DFT results

TaAuAg in P4/nmm, No. 129, (110) face, slab thickness = 8.1 Å
functional: r²SCAN
E$_{vac}$ − E$_{F}$: 4.44 eV